Calculated properties

Formula; Symmetry; Theory; Result
Ba2ZrTaO6; Fm-3m; HSE06 hybrid DFT; volume 14.2 Å³ per atom
CoYGe2; Cmcm, No. 63; PBEsol+DMFT; "largest lasting moment of a d shell in the paramagnet 0.095 μB; largest instantaneous moment of a d shell 1.343 μB; mass enhancement of the quasiparticles 1.173"
Bi2Se2S; R3m; rev-vdW-DF2; "elastic constant C13 21.81 GPa; elastic constant C33 38.55 GPa; elastic constant C44 23.67 GPa; Poisson's ratio (Hill average) 0.244"
BeSnPAs; I212121; DFT (PBEsol); volume 20.7 Å³ per atom